Task: estimate the PBEsol result for Fe2AsSb [Amm2] (+2% biaxial strain in the (001) plane).
Answer: total magnetic moment per atom 0.56 μ_B/atom

Task: estimate the r2SCAN+rVV10 result for VTaO4 [Cmc21] (at 5 GPa).
Answer: total magnetic moment per atom 0.33 μ_B/atom